Calculated properties

## NaCuZrSe3 [#62]
HSE06 results
net magnetic moment: 0.0 μB per atom

## BaCaZr2O6 [#31]
r2SCAN results
net magnetic moment: 0.0 μB per atom

## RbPbBr3 [R-3]
r2SCAN+rVV10 results
net magnetic moment: 0.0 μB per atom

## NaBiP2S6 [P21]
r2SCAN results
net magnetic moment: 0.0 μB per atom

## NaDyPb2 [#139]
r2SCAN results
remark: 4f moments left out
net magnetic moment: 0.0 μB per atom

## KSbTe2 [#43]
r2SCAN+rVV10 results
net magnetic moment: 0.0 μB per atom

## Sn2Sb12P7 [#147]
r2SCAN results
net magnetic moment: 0.0 μB per atom

## LiZnBO3 [C2/c]
HSE06 results
net magnetic moment: 0.0 μB per atom

## LuMgIn2 [#63]
r2SCAN results
net magnetic moment: 0.0 μB per atom

## Bi4Ga2Se9 [#12]
r2SCAN+rVV10 results
net magnetic moment: 0.0 μB per atom

## SrTl3 [#221]
r2SCAN results
net magnetic moment: 0.0 μB per atom

## graphite (C) [#194]
r2SCAN+rVV10 results
net magnetic moment: 0.0 μB per atom